{"compound": "gas-phase electron-impact dissociative ionization of Mo(CO)5·THF to neutral Mo(CO)5 + THF⁺, with 2 electrons outgoing", "system": "thf: tetrahydrofuran", "method": "r2SCAN-D4//ωB97X-D3(BJ)", "remark": "not checked against measurements", "thermodynamic energy threshold E_thr at 0 K [eV]": 10.05}
{"compound": "gas-phase dissociative ionization e⁻ + TeH(NHtBu) → TeH⁺ + NHtBu + 2 e⁻", "method": "r2SCAN-D4//ωB97X-D3(BJ)", "remark": "not checked against measurements", "thermodynamic energy threshold E_thr at 0 K [eV]": 10.81}
{"compound": "gas-phase dissociative ionization e⁻ + Ti(NMe2)3(OSiH3) → Ti(NMe2)3 + SiH3O⁺ (rearranged) + 2 e⁻", "method": "r2SCAN-D4//ωB97X-D3(BJ)", "remark": "not checked against measurements", "thermodynamic energy threshold E_thr at 0 K [eV]": 11.77}
{"compound": "gas-phase ion-pair formation e⁻ + MnCp(NH2) → Mn(NH2)⁺ + Cp⁻ + e⁻", "method": "CCSD(T)//ωB97X-D3(BJ)", "remark": "not checked against measurements", "thermodynamic energy threshold E_thr at 0 K [eV]": 8.83}
{"compound": "the gas-phase dissociative ionization e⁻ + Ti(OMe)4(SMe2) → Ti(OMe)4⁺ + Me2S + 2 e⁻", "method": "B2GP-PLYP-D3(BJ)//ωB97X-D3(BJ)", "remark": "not checked against measurements", "thermodynamic energy threshold E_thr at 0 K [eV]": 9.21}
{"compound": "the gas-phase dissociative ionization e⁻ + Mg(EtCp)(OH) → Mg(EtCp)⁺ + OH + 2 e⁻", "method": "B2GP-PLYP-D3(BJ)//ωB97X-D3(BJ)", "remark": "not checked against measurements", "thermodynamic energy threshold E_thr at 0 K [eV]": 11.09}
{"compound": "gas-phase dissociative electron attachment e⁻ + TeMe(NEt2) → Te(NEt2)⁻ + CH3", "method": "r2SCAN-D4//ωB97X-D3(BJ)", "remark": "not checked against measurements", "thermodynamic energy threshold E_thr at 0 K [eV]": 0.23}
{"compound": "gas-phase dissociative electron attachment e⁻ + Hf(NMe2)3(OAc) → Hf(NMe2)2(OAc) + NMe2⁻", "method": "PBE0-D3(BJ)//ωB97X-D3(BJ)", "remark": "not checked against measurements", "thermodynamic energy threshold E_thr at 0 K [eV]": 3.62}